LAK on r²SCAN geometries gives an O atom (neighbours Ga at 1.88 Å (which has 3 O), Ga at 1.90 Å (5 O), Zn at 2.04 Å (5 O); 3.01 Å from the defect) at an O vacancy (charge +1; the missing O was bonded to 2 Ga and 1 Zn; nearest metals Ga at 1.9 Å, Zn at 2.2 Å, Ga at 2.7 Å, Ga at 3.1 Å and Ga at 3.3 Å) in a-GaZnO (Ga:Zn = 2:1) (remark: not checked against measurements; a learned potential made the glass; this form is never the stable one in HSE06) a ¹⁷O isotropic hfcc of -48.2 MHz, a ¹⁷O hyperfine coupling Axx (smallest-magnitude principal value) of -36.8 MHz, an oxygen-17 principal hyperfine parameter A of intermediate magnitude of -37.0 MHz and an oxygen-17 principal hyperfine parameter A of largest magnitude of -70.9 MHz.
LAK on r²SCAN geometries predicts that an O atom (neighbours Ga at 1.90 Å (which has 4 O), Zn at 2.04 Å (4 O), Ga at 2.08 Å (5 O), Zn at 2.09 Å (3 O); 2.98 Å from the defect) at an O vacancy holding one H (charge 0; as H on metal; the missing O was bonded to 4 Zn; nearest metals Zn at 1.5 Å, Zn at 1.6 Å, Zn at 1.8 Å, Zn at 2.4 Å and Zn at 3.5 Å) in a-GaZnO (Ga:Zn = 1:2) (remark: not checked against measurements; a learned potential made the glass; this form is never the stable one in HSE06) has a ¹⁷O isotropic hfcc of -53.1 MHz, a ¹⁷O hyperfine coupling Axx (smallest-magnitude principal value) of -44.5 MHz, an oxygen-17 principal hyperfine parameter A of intermediate magnitude of -44.7 MHz and an oxygen-17 principal hyperfine parameter A of largest magnitude of -70.1 MHz.
HSE06 on r²SCAN geometries predicts that an O atom (neighbours Ga at 1.81 Å (which has 4 O), Ga at 1.87 Å (3 O), Ga at 2.12 Å (5 O); 3.41 Å from the defect) at an O vacancy holding one H (charge 0; as H on metal; the missing O was bonded to 2 Ga and 2 Zn; nearest metals Zn at 1.8 Å, Ga at 1.9 Å, Ga at 2.0 Å, Zn at 2.2 Å and Ga at 3.3 Å) in a-GaZnO (Ga:Zn = 5:1) (remark: not checked against measurements; a learned potential made the glass; it may ionize in a larger cell; this form is never the stable one in HSE06) has a ¹⁷O isotropic hfcc of -98.0 MHz, a ¹⁷O hyperfine coupling Axx (smallest-magnitude principal value) of -89.0 MHz, an oxygen-17 principal hyperfine parameter A of intermediate magnitude of -90.0 MHz and an oxygen-17 principal hyperfine parameter A of largest magnitude of -114 MHz.
LAK on r²SCAN geometries predicts that an O atom (neighbours In at 2.16 Å (which has 6 O), In at 2.20 Å (4 O), In at 2.30 Å (6 O), In at 2.32 Å (6 O); 3.62 Å from the defect) at an O vacancy holding one H (charge 0; as H on metal; the missing O was bonded to 3 In and 1 Zn; nearest metals In at 2.0 Å, In at 2.1 Å, In at 2.4 Å, Zn at 2.5 Å and Zn at 3.5 Å) in non-crystalline In–Ga–Zn oxide with [In]:[Ga]:[Zn] = 2:1:1 (remark: not checked against measurements; a learned potential made the glass; it may ionize in a larger cell; this form is never the stable one in HSE06) has a ¹⁷O isotropic hfcc of -73.9 MHz, a ¹⁷O hyperfine coupling Axx (smallest-magnitude principal value) of -63.5 MHz, an oxygen-17 principal hyperfine parameter A of intermediate magnitude of -64.0 MHz and an oxygen-17 principal hyperfine parameter A of largest magnitude of -94.3 MHz.
LAK on r²SCAN geometries gives an O atom (neighbours Zn at 1.83 Å (which has 3 O), In at 2.19 Å (6 O), In at 2.25 Å (5 O); 2.84 Å from the defect) at an O vacancy (charge +1; the missing O was bonded to 2 In, 1 Ga and 1 Zn; nearest metals Zn at 1.9 Å, Ga at 2.0 Å, In at 2.5 Å, In at 2.7 Å and Ga at 3.2 Å) in non-crystalline In–Ga–Zn oxide with [In]:[Ga]:[Zn] = 4:1:1 (remark: not checked against measurements; a learned potential made the glass; the structure isn't a minimum in HSE06; this form is never the stable one in HSE06) a ¹⁷O isotropic hfcc of -24.3 MHz, a ¹⁷O hyperfine coupling Axx (smallest-magnitude principal value) of -13.0 MHz, an oxygen-17 principal hyperfine parameter A of intermediate magnitude of -13.9 MHz and an oxygen-17 principal hyperfine parameter A of largest magnitude of -46.0 MHz.
r2SCAN gives an O atom (neighbours Ga at 1.85 Å (which has 4 O), Ga at 1.89 Å (4 O), Ga at 1.99 Å (4 O); 2.43 Å from the defect) at an O vacancy holding one H (charge 0; as H on metal; the missing O was bonded to 3 Ga; nearest metals Ga at 1.6 Å, Ga at 1.9 Å, Ga at 2.3 Å, In at 3.3 Å and In at 3.7 Å) in a-InGaO (In:Ga = 1:2) (remark: not checked against measurements; a learned potential made the glass; it may ionize in a larger cell; this form is never the stable one in HSE06) a ¹⁷O isotropic hfcc of -90.0 MHz, a ¹⁷O hyperfine coupling Axx (smallest-magnitude principal value) of -83.0 MHz, an oxygen-17 principal hyperfine parameter A of intermediate magnitude of -84.0 MHz and an oxygen-17 principal hyperfine parameter A of largest magnitude of -105 MHz.
r2SCAN predicts that an O atom (neighbours Ga at 1.86 Å (which has 4 O), Zn at 1.97 Å (4 O), In at 2.19 Å (5 O), In at 2.35 Å (6 O); 3.06 Å from the defect) at an O vacancy with one H 2.4 Å away (charge 0; as H on metal; the missing O was bonded to 2 In, 1 Ga and 1 Zn; the metals nearest to the vacant site are In at 2.0 Å, In at 2.0 Å, In at 2.6 Å, In at 3.3 Å and Ga at 3.5 Å) in amorphous In-Ga-Zn oxide (In:Ga:Zn = 5:1:3) (remark: not checked against measurements; a learned potential made the glass; the structure isn't a minimum in HSE06; it may ionize in a larger cell; this form is never the stable one in HSE06) has a ¹⁷O isotropic hfcc of -41.0 MHz, a ¹⁷O hyperfine coupling Axx (smallest-magnitude principal value) of -33.4 MHz, an oxygen-17 principal hyperfine parameter A of intermediate magnitude of -33.4 MHz and an oxygen-17 principal hyperfine parameter A of largest magnitude of -56.3 MHz.
HSE06 on r²SCAN geometries gives an O atom (neighbours Ga at 2.01 Å (which has 5 O), Ga at 2.02 Å (5 O), In at 2.22 Å (6 O), In at 2.25 Å (4 O); 4.38 Å from the defect) at an O vacancy holding one H (charge 0; as H on metal; the missing O was bonded to 1 In and 2 Ga; nearest metals In at 2.1 Å, Ga at 2.1 Å, Ga at 2.2 Å, Ga at 3.1 Å and In at 3.4 Å) in a-InGaO (In:Ga = 1:1) (remark: not checked against measurements; a learned potential made the glass; this form is never the stable one in HSE06) a ¹⁷O isotropic hfcc of -43.6 MHz, a ¹⁷O hyperfine coupling Axx (smallest-magnitude principal value) of -33.0 MHz, an oxygen-17 principal hyperfine parameter A of intermediate magnitude of -33.1 MHz and an oxygen-17 principal hyperfine parameter A of largest magnitude of -64.6 MHz.
r2SCAN gives an O atom (neighbours Zn at 1.85 Å (which has 3 O), Zn at 1.98 Å (4 O), In at 2.08 Å (4 O); 2.38 Å from the defect) with the most spin in its sphere at interstitial H (charge 0; as H on metal; nearest metals Zn at 1.8 Å, In at 2.2 Å, In at 2.8 Å, In at 3.0 Å and Zn at 3.1 Å) in amorphous In-Zn oxide (In:Zn = 5:1) (remark: a learned potential made the glass; the structure isn't a minimum in HSE06; this form is never the stable one in HSE06) a ¹⁷O isotropic hfcc of -30.0 MHz, a ¹⁷O hyperfine coupling Axx (smallest-magnitude principal value) of 18.0 MHz, an oxygen-17 principal hyperfine parameter A of intermediate magnitude of 19.0 MHz and an oxygen-17 principal hyperfine parameter A of largest magnitude of -125 MHz.
LAK on r²SCAN geometries predicts that an O atom (neighbours Ga at 1.87 Å (which has 4 O), Ga at 1.88 Å (5 O), Ga at 1.99 Å (4 O); 2.6 Å from the defect) at an O vacancy holding one H (charge 0; as H on metal; the missing O was bonded to 3 Ga; nearest metals Ga at 1.5 Å, Ga at 1.7 Å, Ga at 2.7 Å, Ga at 2.8 Å and Ga at 3.4 Å) in amorphous Ga2O3 (remark: not checked against measurements; a learned potential made the glass; this form is never the stable one in HSE06) has a ¹⁷O isotropic hfcc of -72.1 MHz, a ¹⁷O hyperfine coupling Axx (smallest-magnitude principal value) of -64.4 MHz, an oxygen-17 principal hyperfine parameter A of intermediate magnitude of -64.6 MHz and an oxygen-17 principal hyperfine parameter A of largest magnitude of -87.3 MHz.
LAK on r²SCAN geometries gives an O atom (neighbours Zn at 1.91 Å (which has 3 O), In at 2.23 Å (6 O), In at 2.24 Å (6 O); 2.44 Å from the defect) at an O vacancy with one H 3.3 Å away (charge 0; as H on metal; the missing O was bonded to 1 In, 1 Ga and 1 Zn; the metals nearest to the vacant site are In at 1.7 Å, Zn at 2.1 Å, In at 2.2 Å, Ga at 3.4 Å and In at 3.5 Å) in non-crystalline In–Ga–Zn oxide with [In]:[Ga]:[Zn] = 2:1:2 (remark: not checked against measurements; a learned potential made the glass; this form is never the stable one in HSE06) a ¹⁷O isotropic hfcc of -29.9 MHz, a ¹⁷O hyperfine coupling Axx (smallest-magnitude principal value) of -20.7 MHz, an oxygen-17 principal hyperfine parameter A of intermediate magnitude of -20.8 MHz and an oxygen-17 principal hyperfine parameter A of largest magnitude of -48.2 MHz.
LAK on r²SCAN geometries gives an O atom (neighbours Ga at 1.89 Å (which has 3 O), Zn at 2.01 Å (4 O), Zn at 2.03 Å (4 O), Zn at 2.03 Å (4 O); 3.18 Å from the defect) at an O vacancy holding one H (charge 0; as H on metal; the missing O was bonded to 2 Ga and 1 Zn; nearest metals Ga at 1.8 Å, Ga at 1.8 Å, Zn at 1.9 Å, Zn at 3.3 Å and Zn at 3.4 Å) in a-GaZnO (Ga:Zn = 1:5) (remark: not checked against measurements; a learned potential made the glass; it may ionize in a larger cell; this form is never the stable one in HSE06) a ¹⁷O isotropic hfcc of -48.7 MHz, a ¹⁷O hyperfine coupling Axx (smallest-magnitude principal value) of -38.3 MHz, an oxygen-17 principal hyperfine parameter A of intermediate magnitude of -38.9 MHz and an oxygen-17 principal hyperfine parameter A of largest magnitude of -68.9 MHz.
LAK on r²SCAN geometries predicts that an O atom (neighbours Ga at 1.82 Å (which has 3 O), In at 2.19 Å (6 O), In at 2.24 Å (6 O), In at 2.56 Å (6 O); 2.87 Å from the defect) at an O vacancy (charge +1; the missing O was bonded to 2 In and 1 Ga; nearest metals Ga at 1.7 Å, In at 2.3 Å, In at 2.4 Å, In at 3.1 Å and Ga at 3.5 Å) in a-InGaO (In:Ga = 3:1) (remark: not checked against measurements; a learned potential made the glass; this form is never the stable one in HSE06) has a ¹⁷O isotropic hfcc of -36.7 MHz, a ¹⁷O hyperfine coupling Axx (smallest-magnitude principal value) of -23.6 MHz, an oxygen-17 principal hyperfine parameter A of intermediate magnitude of -23.8 MHz and an oxygen-17 principal hyperfine parameter A of largest magnitude of -62.8 MHz.
HSE06 on r²SCAN geometries gives an O atom (neighbours Ga at 1.84 Å (which has 4 O), Ga at 1.86 Å (3 O), Zn at 1.91 Å (4 O); 2.99 Å from the defect) at an O vacancy with one H 3.6 Å away (charge 0; as H on metal; the missing O was bonded to 1 In, 2 Ga and 1 Zn; the metals nearest to the vacant site are Ga at 1.8 Å, Zn at 2.7 Å, Ga at 3.0 Å, Ga at 3.4 Å and Ga at 3.7 Å) in low-density a-InGaZnO₄ (ρ = 4.75 g/cm³) (remark: not checked against measurements; a learned potential made the glass; this form is never the stable one in HSE06) a ¹⁷O isotropic hfcc of -94.0 MHz, a ¹⁷O hyperfine coupling Axx (smallest-magnitude principal value) of -81.0 MHz, an oxygen-17 principal hyperfine parameter A of intermediate magnitude of -81.0 MHz and an oxygen-17 principal hyperfine parameter A of largest magnitude of -120 MHz.
LAK on r²SCAN geometries predicts that an O atom (neighbours Ga at 1.85 Å (which has 3 O), In at 2.04 Å (6 O), In at 2.28 Å (6 O); 3.04 Å from the defect) at an O vacancy holding one H (charge 0; as H on metal; the missing O was bonded to 2 In, 1 Ga and 1 Zn; nearest metals Zn at 1.9 Å, Ga at 2.0 Å, In at 2.5 Å, In at 3.0 Å and In at 3.6 Å) in non-crystalline In–Ga–Zn oxide with [In]:[Ga]:[Zn] = 3:2:1 (remark: not checked against measurements; a learned potential made the glass; it may ionize in a larger cell; this form is never the stable one in HSE06) has a ¹⁷O isotropic hfcc of -70.6 MHz, a ¹⁷O hyperfine coupling Axx (smallest-magnitude principal value) of -62.1 MHz, an oxygen-17 principal hyperfine parameter A of intermediate magnitude of -63.1 MHz and an oxygen-17 principal hyperfine parameter A of largest magnitude of -86.5 MHz.